Mg3Ag4Al (I4/mmm) / DFT-r2SCAN / computed VBM–CBM gap: 0.00 eV
TlTaO4 (P2/c, monoclinic) / HSEsol / computed VBM–CBM gap: 3.55 eV
Li4Cl2IBr (I-4, tetragonal) / DFT-HSE06 / computed VBM–CBM gap: 5.82 eV
cubic zirconium nitride, +2.25% shear, axes [001] and [110] / DFT (LDA) / computed VBM–CBM gap: 0.00 eV [experiment: unstrained ZrN (NaCl type, Fm-3m): band gap 0 eV (a metal, no gap)]
Cs2NaRhF6 (Fm-3m, cubic) / DFT-HSE06 / computed VBM–CBM gap: 4.44 eV
Fe2Co3Pt4 (C2/m, monoclinic) / DFT-HSE06 / computed VBM–CBM gap: 0.00 eV
Li2TiBr6 (P-31m, trigonal) / TASK / computed VBM–CBM gap: 2.02 eV
TiPd2Cu4 (C2/m), on the lattice of TiPd2Au4 / DFT-r2SCAN / computed VBM–CBM gap: 0.00 eV
HfTiMn3Ge4 (Fmm2) / DFT-r2SCAN (remark: doubtful) / computed VBM–CBM gap: 0.00 eV
Mg2Zn3S2Te3 (R3m, rhombohedral) / GW (G0W0 from r²SCAN) / computed VBM–CBM gap: 1.92 eV
FeIr2Ge (Fm-3m, cubic) / optB88-vdW+SOC / computed VBM–CBM gap: 0.00 eV
In2GaAlAs4 (R3m, rhombohedral) / DFT (LDA) / computed VBM–CBM gap: 0.00 eV